| Crystal | System | Functional | Remark | Trap energy ET − EV for the 0/-1 transition, with respect to the a-In₂O₃ valence band [eV] |
|---|---|---|---|---|
| an O vacancy with added N near the interface of amorphous HfO2 on amorphous In2O3 | 2.0 Å into the amorphous HfO2 from interface 1 | HISS | one site in one model; a metastable level in HSE06; the same calculation in HSE06 missed its lab check | 2.38 |